First-principles data

r2SCAN+rVV10 predicts that LaNiRhSn2 [P4/nmm] has a density of states within about 0.2 eV of the Fermi level of 0.480 states/eV per atom. HSE12 gives ZrNbGa4 [P6/mmm] a density of states within about 0.2 eV of the Fermi level of 0.713 states/eV per atom.